First-principles data

Q: What does HSE06 give for Zn incorporated on the Ga sublattice adjacent to In incorporated on the Ga sublattice (Zn_{Ga}–In_{Ga}) in hexagonal GaN (charge 0, spin 1/2, about Cs symmetry, nucleus: Ga with 4 N at 1.93 to 1.96 Å, 5.04 Å from the atom with the most spin, mean of 2 alike)?
A: The ⁶⁹Ga nuclear quadrupole coupling eQV_zz/h is -5.48 MHz, the η_EFG is 0.72, the spin-up minus spin-down electron count in the atom's Voronoi cell is 0.002 electrons, the N_s↑ − N_s↓ in the atom's PAW sphere is -0.001 electrons, the net p-electron spin within the atom's projector augmented-wave sphere is 0.002 electrons and the d-projected spin magnetization within the atom's PAW sphere is 0.002 electrons.